DFT results

Crystal, Symmetry, Theory, Calculated band gap [eV]
KFeO2, "P31c, No. 159", HSE, 3.58